Formula  Space group  System  Method  Remark  Result
BaTb2S4  No. 62  K dopant on a Ba site (K(Ba)), in the growth regime where the defect forms most readily  r²SCAN+rVV10 with HSE06 band edges  further charges may be stable  formation energy at the VBM for charge state +1 0.95 eV; formation energy at the VBM for charge state -1 1.37 eV
BaZnP2O7  No. 2  N dopant on an O site (N(O)), most favourable growth environment for this defect, position 2i, (x, y, z) = (0.27, 0.63, 0.09)  r²SCAN with HSE06 band edges  -  formation energy at the VBM for charge state +1 1.74 eV; formation energy at the VBM for charge state 0 2.22 eV; formation energy at the VBM for charge state -1 4.59 eV